Computed values

## cubic La3BiO (Pm-3m)
r2SCAN+rVV10 results
imaginary part of the interband dielectric function at 3 eV: 9.4
imaginary part of the interband dielectric function at 5 eV: 7.8